| Compound | Symmetry | Theory | Average volume per atom [Å³ per atom] |
|---|---|---|---|
| ordered In2Se1.5S1.5 | P3m1, No. 156 | r²SCAN+rVV10 | 25.7 |
| Cs2SeS4 | C2, No. 5 | HSE06+D3 | 33.8 |
| KSc3S5 | C2/m, No. 12 | r²SCAN+rVV10 | 22.5 |
| GaWO4F | C2/c, No. 15 | DFT-r2SCAN | 14.8 |
| NiIr3Zn4 | Im-3m, No. 229 | DFT-r2SCAN | 13.2 |
| RbGaGe4Se10 | P-1 | r²SCAN+rVV10 | 30.6 |
| SbS2 | C2/m, No. 12 | r²SCAN+rVV10 | 24.0 |
| rubidium metatitanate | C2/c, No. 15 | DFT-r2SCAN | 21.0 |